DFT results

Within DFT (PBEsol), Cl diffusion in bulk Ir (remark: the same calculation in r2SCAN missed its lab check) is found to have a Cl–V pair migration energy (Ir sites) of 3.26 eV.